At the GGA-PBEsol level, ZrSi₃O₈ (Cmmm, no. 65) (on the lattice of GeSi3O8) shows an average distance from each atom to its closest neighbor of 1.769 angstrom and an average of the 6 shortest interatomic distances from the Zr site of 1.974 angstrom. According to GGA-PBEsol, a sheet of ZrSSe (+0.5% biaxial strain in its plane) has an average distance from each atom to its closest neighbor of 2.591 angstrom, a thickness excluding van der Waals radii of 3.008 angstrom, a shortest Se–X distance (X in the first shell) of 2.685 angstrom and a longest Se–neighbour distance in the first coordination sphere of 2.685 angstrom. At the GGA-PBEsol level, Ga₃Al₂AsSb₄ (Imm2, no. 44) (+4.5% shear strain between [100] and [001]) shows an average distance from each atom to its closest neighbor of 2.590 angstrom, a shortest Sb–X distance (X in the first shell) of 2.612 angstrom and a longest Sb–neighbour distance in the first coordination sphere of 2.676 angstrom. According to GGA-PBE, Cs₂O (dicesium oxide) (R-3m, no. 166) (+1.5% shear strain between [0001] and [1-100]) has an average distance from each atom to its closest neighbor of 2.881 angstrom, a shortest O–X distance (X in the first shell) of 2.881 angstrom and a longest O–neighbour distance in the first coordination sphere of 2.881 angstrom. At the GGA-PBEsol level, NiZn (P4/mmm, no. 123) (on the lattice of PdZn) shows an average distance from each atom to its closest neighbor of 2.631 angstrom and an average of the 12 shortest interatomic distances from the Ni site of 2.705 angstrom. According to PBE+D3(BJ), SnGa₄Te₇ (P-3m1, no. 164) (on the lattice of GeGa4Te7) has an average distance from each atom to its closest neighbor of 2.825 angstrom and an average of the 6 shortest interatomic distances from the Sn site of 3.024 angstrom. According to GGA-PBE, Ca3Mn2O7 (Cmcm) (-3.6% uniaxial strain along [001], other dimensions held) has an average distance from each atom to its closest neighbor of 1.989 angstrom, a shortest Ca–X distance (X in the first shell) of 2.280 angstrom and a longest Ca–neighbour distance in the first coordination sphere of 2.686 angstrom. At the GGA-PBEsol level, a sheet of Sb2SeTe2 (-3% biaxial strain in its plane) shows an average distance from each atom to its closest neighbor of 2.909 angstrom, a thickness excluding van der Waals radii of 7.444 angstrom, a shortest Sb–X distance (X in the first shell) of 2.775 angstrom and a longest Sb–neighbour distance in the first coordination sphere of 3.113 angstrom.